When H elimination from adsorbed Rh(CH2CHCH2)(CO)2 to adsorbed Rh(CH2CCH2)(CO)2 on Si-terminated RhSi(011) (MnP-type, lattice axes b < a < c) carrying 7.6 I/nm² (surface cell area 1.58 nm²) is calculated with RPBE//rev-vdW-DF2, the Ea,app (from the gas-phase reactant) is 3.59 eV.

When the gas-phase dissociative ionization e⁻ + ZnCl2(NHMe2) → ZnCl2 + HNMe2⁺ + 2 e⁻ is calculated with CCSD(T)//ωB97X-D3(BJ) (remark: not checked against measurements), the 0 K thermochemical threshold energy is 9.46 eV.

When migration of the F interstitial in TiB2 (titanium boride) (P6/mmm, no. 191) is calculated with PBEsol on rescaled r2SCAN geometries (remark: not checked against measurements), the migration barrier for 3D diffusion without ZPE correction is 2.38 eV and the migration energy Em for three-dimensional diffusion including r2SCAN ZPE is 2.36 eV.

When a substrate-free ultrathin film of anatase-type TiO2 (parent space group I41/amd, (101) orientation, 6 cation layers) (2x1 cell, bare film, Ce-doped at 1 Ti sites, cell area 39 Å², dopants at the surface cation sites) is calculated with r2SCAN+rVV10 (remark: not checked against measurements), the solution energy (taking up fluorite CeO2 and giving off rutile TiO2) is 1.085 eV per Ce and the E_vac offset change vs. undoped film (dopant-side face − far face) is -1.47 eV.

We ran HSE06 on the point defect Re_Al in Al2AsSb (P-4m2, no. 115) (ordered alloy) and found that its zero-phonon line for electron capture in charge state +1 is 0.91 eV, its reorganisation energy λ for electron capture by a centre of charge +1 is 0.09 eV, its peak emission energy Eem for electron capture at charge +1 (if radiative) is 0.83 eV and its free-to-bound emission linewidth at 300 K (electron capture in charge state +1) is 0.16 eV.

When Zr diffusion via vacancies in W (Pm-3n, no. 223) (replacing tungsten, with a tungsten-site vacancy as its partner) is calculated with r²SCAN, the Bader atomic charge of zirconium in the transition-state configuration is 1.21 e, the Zr magnetic moment at the saddle point is 0 Bohr magnetons, the saddle-point relaxation volume is -0.9 Å^3 and the d_min(Zr-W) at the TS is 2.57 Å.

When antipolar orthorhombic (Pbca) HfO2 co-doped with 6.25 cat.% La and 6.25 cat.% Nb (in-plane lattice fixed to the polar phase's (001) plane at 0% biaxial strain, most stable orientation of this phase, one Hf28La2Nb2O64 special quasirandom structure) is calculated with r2SCAN+rVV10, the La effective coordination number is 6.9, the mean bond length of lanthanum atoms is 2.369 Å, the Hf effective coordination number is 6.8, the mean bond length of hafnium atoms is 2.136 Å, the Nb effective coordination number is 6.7 and the mean bond length of niobium atoms is 2.054 Å.

When a normal Si–N bond at the polar-face nitrided SiO2/4H-SiC interfaces (0.3 Å into the amorphous SiO2 from interface 1, the Si face, (0001), of 4H-SiC against nitrided SiO2, total charge 0, reaction: among the atoms of Si-N + HCl, a step that breaks Si-C and Cl-H and forms Si-Cl, Si-C and N-H) is calculated with r2SCAN+rVV10 + transition-state theory with a kT/h prefactor (remark: one path at one site in one model; a more direct path may be much lower; more than one step, with one saddle converged; the reactants have a lower arrangement; not checked against measurements), the common logarithm of the forward rate coefficient in s⁻¹, with zero-point correction, at 125 °C is 9.2 and the common logarithm of the forward rate coefficient in s⁻¹, with zero-point correction, at 400 °C is 11.0.

When Mg on Pb's site in galena (PbS) (Fm-3m) is calculated with DD-RSH-CAM, the shortest Mg–S bond length, q = 0 is 2.64 Å and the Mg off-site displacement, q = 0 is 0.00 Å.

We ran LDA on r2SCAN+rVV10 geometries on a free-standing (111) slab of nonpolar orthorhombic (Pbcn) Hf0.5Zr0.5O2 with 5 cation layers (Miller indices referred to a 4.9 × 5.7 × 5.2 Å cell, alternating Hf and Zr planes, 2 H2O adsorbed per 48 Å² cell on each surface) (remark: the same calculation in r2SCAN+rVV10 missed its lab check; the bare film is only metastable; it may have no barrier to the lower form; only metastable) and found that its adsorption energy per H2O relative to the bare film (negative if favorable) is -2.143 eV.

We ran r2SCAN+rVV10 on the band of the Si-O stretch of O bonded to Hf and Si (mixed with the symmetric Hf-O stretch of O bonded to Hf and Si; motion of the slab's own bonds; the higher in wavenumber of 2 such; one mode per cell) at the reacting site after the step (O)2HfCl2* + H2O → (O)2HfCl(OH)* + HCl (earlier: HfCl4 binds at O-H and loses Cl as HCl, then the grafted group loses Cl as HCl to another O-H) on amorphous SiO2 with 4.1 OH per nm² (1.5 nm² cell) (remark: one small patch, and a learned potential made the glass; the product may have lower forms) and found that its average interatomic distance in the bonds that stretch is 1.593 Å, its Cartesian IFC between the bonded atoms in the bond direction is 28.8 eV/Å² and its band composition (share of the assigned motion) is 59 %.

When a Si atom (bonded to 3 O at 1.66 to 1.70 Å and 1 Zr at 2.88 Å; 1.4 Å from the defect's centre; 0.9 Å into the amorphous SiO2 from the interface) at an O vacancy (charge 0; 0.3 Å into the amorphous Hf0.5Zr0.5O2 from the interface) in a stack of amorphous Hf0.5Zr0.5O2/amorphous SiO2 heterostructure is calculated with HSE06 (remark: one small model of the interface), the net charge on Si from ground-state IAO population analysis is 1.02 e.

We ran rev-vdW-DF2//r2SCAN+rVV10 on the reaction O-AlMeCl* + H2O → O-AlCl(OH)* + CH4 (co-reactant's ligand exchange; following O-H* + AlMe2Cl → O-AlMeCl* + CH4; the grafted Al is bonded to one O and one OH of the surface) on hydroxylated hexagonal La2O3(0001) at a coverage of 10.0 OH per nm² (1.20 nm² surface cell) (remark: r2SCAN+rVV10 missed its lab check on barriers; a higher saddle may lie on the way; the barrier may be largely the molecule's release from another site; the saddle covers only a later part of the step; the saddle covers only part of the step) and found that its reverse barrier from the adsorbed products is 1.98 eV.

When the In_Hf–Cu_i complex in monoclinic HfO2 (P2_1/c, no. 14) (charge +1, spin 1/2, about C1 symmetry, nucleus: In with 7 O at 2.11 to 2.38 Å and 1 Cu at 2.51 Å, part of the defect, 2.51 Å from the atom with the most spin) is calculated with HSE06 (remark: the isotropic part lacks core polarization), the ¹¹⁵In isotropic hyperfine constant is -23.6 MHz and the axial hyperfine parameter b for indium-115 (with A∥ = a + 2b) is -0.70 MHz.

When the point defect Rh_Ti in rutile O2Ti (charge +1, spin 1, about Cs symmetry, nucleus: O with 3 Ti at 1.93 to 1.97 Å, 4.02 Å from the atom with the most spin, mean of 4 alike) is calculated with PBEsol on HSE06 geometries, the isotropic ¹⁷O hyperfine constant A_iso is -0.57 MHz, the electron–nuclear dipolar coupling constant T for ¹⁷O (A∥ = A_iso + 2T) is -0.92 MHz, the ¹⁷O CQ is 1.03 MHz and the spin density integrated over the atom's Voronoi cell is 0.010 electrons.

We ran r2SCAN+rVV10 on an O vacancy near the interface of amorphous Al2O3 on monolayer WSe2 (2.1 Å into the amorphous Al2O3 from interface 1, at a site bonded to 3 Al) (remark: one site in one model; shallow levels aren't counted; a lower structure may be missing) and found that its thermodynamically stable charge state for a Fermi energy at the VBM of single-layer WSe2 is 2 e and its stable charge state with the Fermi level at the conduction band minimum of monolayer WSe2 is 0.00 e.

When an Ru atom inserted into amorphous WO3 (charge state +1, averaged over the lowest-energy site in each cell) is calculated with r²SCAN (remark: this method missed its lab check; a learned potential made the glass; charge or spin leaves the guest in some cells), the d_min(Ru–X), X = any neighbouring atom is 1.90 Å.

We ran rev-vdW-DF2 with HSE06 band edges on the point defect W_Zn in MgZn7Se8 (magnesium zinc selenide) (F-43m, no. 216) (ordered alloy, Wyckoff position 4b coordinated by 4 Se atoms at 2.47 Å on average, using elemental reservoirs) (remark: not checked against measurements) and found that its defect formation energy E^f for a mid-gap Fermi level is 4.18 eV and its favoured charge state with the Fermi energy at the middle of the band gap is 2 e.

When an In atom (bonded to 5 O; 3.08 Å from the defect) at interstitial H (charge -1; as H on metal; nearest metals In at 1.8 Å, In at 2.0 Å, In at 2.9 Å, In at 3.1 Å and In at 3.1 Å) in am-In2O3 is calculated with r²SCAN (remark: such values missed their lab check, which had only other elements; a learned potential made the glass; usually not the lowest form at this charge; includes a lasting rearrangement of the glass), the quadrupole coupling constant C_Q of ¹¹⁵In is 275 MHz and the asymmetry parameter of the nuclear quadrupole interaction is 0.71.

When the point defect Re_Ga in zinc-blende AsGa (in the q = 0 charge state) is calculated with r²SCAN (remark: such values missed their lab check; one k-point can split like atoms by about 0.3 eV), the ΔEB(As 3d) relative to the perfect crystal (initial state, mean of 4 atoms 2.4 Å from the defect centre) is -0.01 eV.

We ran a mean-field microkinetic model on optB88-vdW//rev-vdW-DF2 (worse than guessing on published processes) on thermal ALD, Ni(tmeda)Cl2 → (CH3)3CNH2, Ni on Ni(111) (doses: 10 Pa for 2 s then 100 Pa for 10 s, with 5 s purges, tmeda: tetramethylethylenediamine) (remark: this model missed its lab check; the model has no sink for the precursor's carbon, so any that stays limits growth; no growth of Ni; that may be false, as this functional puts deposition too far uphill) and found that its net Ni GPC at 100 °C is 0.00 atoms/nm², its net Ni GPC at 200 °C is 0.00 atoms/nm² and its net Ni GPC at 300 °C is 0.00 atoms/nm².

When the point defect Nb_Y in trigonal FOY is calculated with r2SCAN with HSE06 band edges (remark: a further charge may be stable), the highest thermodynamically stable charge state is 2 e.

When Fe on Ga's site near the interface of amorphous SiO2 on amorphous InGaZnO4 (model 2) (4.1 Å into the amorphous InGaZnO4 from interface 1) is calculated with HSE06 (remark: one site in one model; shallow levels aren't counted; includes a wider rearrangement of the stack), the most stable defect charge state with the Fermi energy at the amorphous InGaZnO4 valence-band edge is 2 e.

We ran HSE06 on Mn on Al's site in rhombohedral LaAlO3 (R-3c) (in its lowest form at each charge) (remark: rough, as the host's stress is far from linear; the supercell may bias an open shell's anisotropy; not checked against measurements) and found that its lowest eigenvalue of the elastic dipole tensor in charge state -1, with the Fermi level at the VBM (positive for lattice expansion) is 15.3 eV, its median eigenvalue of Pij for q = -1 and EF = Ev (positive = lattice expansion) is 17.8 eV and its largest principal value of the elastic dipole tensor in charge state -1 with the Fermi level at the VBM (positive for lattice expansion) is 17.8 eV.

We ran optB88-vdW//rev-vdW-DF2 on the reaction HI* → H* + I* on Rh(111) precovered with 2.5 Me-amd per nm² (1.57 nm² cell, Me-amd: N,N'-dimethylacetamidinate) (remark: not checked against measurements) and found that its energy of reaction with all species adsorbed separately is -1.99 eV.

When the substitution of C2H5NO2 for H2O in aqueous [Hf(C2H5NO2)(OH)2(H2O)3]²⁺ to form [Hf(C2H4NO2)(C2H5NO2)(OH)(H2O)3]²⁺ (ligand, in any protonation state: glycinate) is calculated with r2SCAN-D4/SMD//B3LYP-D4 with no outer waters (remark: not checked against measurements, and ωB97M-V/SMD's mean absolute error on binding constants is 9.3 log units), the logarithmic equilibrium constant log K at 25 °C is 2.9.

When the band of the bend of NH bonded to two Si (mixed with the antisymmetric Si-N stretch of NH bonded to two Si; 2 modes per cell) at the reacting site after the step O-H* + HfCl4 → O-HfCl3* + HCl on (0001) face of beta-Si3N4 carrying 6.0 OH sites and 6.0 NH sites per nm² (cell area 1.5 nm²) is calculated with HSE06-D3(BJ) (remark: such values missed their lab check in r2SCAN+rVV10; the product may have lower forms), the intensity-weighted harmonic frequency ΣI_iω_i/ΣI_i is 1201 1/cm.

We ran HISS on the point defect B_C in β-CSi (total magnetic moment 2 μB for q = +1 and 1 μB for q = 0) (remark: from an extrapolated curve; such barriers missed their lab check, and real ones can be far lower) and found that its classical activation energy for electron capture at charge +1, from the CC diagram is 1.53 eV.

We ran r2SCAN-D4//ωB97X-D3(BJ) on the vapour-phase ligand metathesis SiH(N(CH3)2)3 + SiH2Cl2 → SiHCl(N(CH3)2)2 + SiH2ClN(CH3)2 (remark: not checked against measurements; part of the path wasn't followed, so the barrier may be higher) and found that its enthalpy of the singlet transition state relative to the separated reactants at 298 K is 40.8 kJ mol⁻¹.

We ran optB88-vdW on rev-vdW-DF2 geometries on an ordered monolayer of the carboxylic acid C12H24O2 (R-COOH → RCOO* + ½ H2, R = undecyl) on bare Al(111) (4.15 molecules per nm², 2 per cell) (remark: this kind of calculation missed its lab check; such changes were mostly too negative; noisy by about 0.05 eV; a thicker slab binds a little more weakly) and found that its work function change upon coating is -1.41 eV.

We ran vdW-DF2 on magnesocene adsorbed on clean Ti(0001) (0.84 intact molecules per nm²) (remark: the same calculation in r2SCAN+rVV10 missed its lab check; at best metastable, as a reacted form is lower in r2SCAN+rVV10) and found that its adsorption energy E_ads (negative = exothermic) is -1.55 eV.

When Sb at the Mo(110)/Ru(0001) coincidence interface (lowest-energy site, 1 solute per 1.05 nm², 15:16 coincidence of surface cells, 24.7° rotation, Ru strained 3% and 0.9%) is calculated with r²SCAN (remark: an idealized interface, with no sites tried inside the Ru), the minimum Sb-Ru distance from the solute is 2.54 Å, the minimum Sb-Mo distance from the solute is 2.72 Å, the net Bader charge of the Sb solute is -0.30 e and the Voronoi atomic volume of segregated Sb is 16.9 Å^3.